compound & symmetry & system & method & remark & result \\
\hline
lanthanum gallium titanium oxide (LaGaTiO₅) & C2/c & (110) facet, O-terminated, with LaGaO beneath & DFT-r2SCAN & - & outward relaxation of surface O atoms relative to the slab center -0.50 Å \\
ZnMoO4 & P2/c & (010) surface, ending in 2 O over Zn & DFT-r2SCAN & - & outward relaxation of surface O atoms relative to the slab center 0.03 Å \\
scandium zirconium nitride (ScZrN₂) & P4/mmm & (100) facet, terminated by a half-occupied layer of ZrN, with ScN beneath & DFT-r2SCAN & - & outward relaxation of surface Zr atoms relative to the slab center -0.24 Å; outward relaxation of surface N atoms relative to the slab center -0.13 Å \\
inverse spinel CuGa2O4 & Imma & (001) surface, ending in half a plane of Ga over 2 O & DFT-r2SCAN & - & outward relaxation of surface Ga atoms relative to the slab center -0.53 Å \\
copper gallium chromium oxide (Cu₂GaCrO₄) & P-3m1 & (01-11) facet, terminated by a half-occupied layer of O, with a half-occupied layer of CuO, a half-occupied layer of Ga, a half-occupied layer of CuO, a half-occupied layer of O and Cr beneath & r2SCAN+U & - & outward relaxation of surface O atoms relative to the slab center -0.01 Å \\
Cs2ZnCl4 & Pnma & (001) surface, ending in Cs over 2 Cl & r2SCAN+rVV10 & - & outward relaxation of surface Cs atoms relative to the slab center 0.05 Å \\
strontium titanium oxide (SrTi₄O₈) & P-1 & (001) facet, terminated by a half-occupied layer of Sr, with 3 O beneath & r2SCAN+U & The ionisation energy lies outside the usual range, so it may be wrong & outward relaxation of surface Sr atoms relative to the slab center -0.35 Å \\
YGa & Cmcm & (001) surface, ending in YGa over YGa & DFT-r2SCAN & - & outward relaxation of surface Y atoms relative to the slab center -0.08 Å; outward relaxation of surface Ga atoms relative to the slab center -0.09 Å \\
As2Te2S & R-3m & (10-17) surface, ending in Te over As & r2SCAN+rVV10 & - & outward relaxation of surface Te atoms relative to the slab center 0.21 Å \\
tantalum vanadium fluoride (Ta₂VF₁₂) & P-1 & (001) facet, F-terminated, with F, F and Ta beneath & r2SCAN+U+rVV10 & - & outward relaxation of surface F atoms relative to the slab center 0.01 Å \\
Ge4SeS3 & P-1 & (1-12) surface, ending in SeS over 2 S & r2SCAN+rVV10 & - & outward relaxation of surface S atoms relative to the slab center -0.08 Å; outward relaxation of surface Se atoms relative to the slab center 0.10 Å \\
barium strontium bismuth oxide (BaSr₃Bi₂O) & I4mm & (110) facet, terminated by a half-occupied layer of Sr, with BaSrBi₂O beneath & r2SCAN+rVV10 & - & outward relaxation of surface Sr atoms relative to the slab center -0.30 Å \\
cerium osmium boride (CeOs₄B₄) & P4₂/n & (110) facet, terminated by a half-occupied layer of Ce, with B beneath & DFT-r2SCAN & - & outward relaxation of surface Ce atoms relative to the slab center -0.22 Å \\
MgZrPt2 & Fm-3m & (111) surface, ending in half a plane of Mg over Pt & DFT-r2SCAN & - & outward relaxation of surface Mg atoms relative to the slab center -0.12 Å \\
cesium thallium chloride (Cs₃Tl₂Cl₉) & R-3c & (11-20) facet, terminated by 2 Cl, with 2 Cs beneath & r2SCAN+rVV10 & - & outward relaxation of surface Cl atoms relative to the slab center -0.01 Å \\
intermetallic LaRhSn₂ & Cmcm & (010) facet, Sn-terminated, with La beneath & DFT-r2SCAN & - & outward relaxation of surface Sn atoms relative to the slab center -0.07 Å \\